Computed values

At the HSE06 hybrid DFT level, a vacancy of Mo beside O on S's site in free-standing monolayer 2H-MoS2 (remark: a lower bound, as the guest's own compounds aren't counted; not checked against measurements) shows a neutral dopant formation energy in Mo-rich conditions with O2(g) as the O reference of 5.11 eV and a neutral dopant formation energy in S-rich conditions with O2(g) as the O reference of 3.65 eV.
According to HSE06 hybrid DFT, N on S's site in free-standing monolayer WS2 (2H) under 4% biaxial tension (remark: not checked against measurements) has a neutral formation energy from N2 gas and α-S of 2.31 eV.
At the rev-vdW-DF2 level, N substituting for Se beside an empty Se site in the other Se sublayer of an unsupported 2H-WSe2 monolayer (remark: a lower bound, as the guest's own compounds aren't counted; not checked against measurements) shows a neutral dopant formation energy in W-rich conditions with N2(g) as the N reference of 1.71 eV and a neutral dopant formation energy in Se-rich conditions with N2(g) as the N reference of 3.19 eV.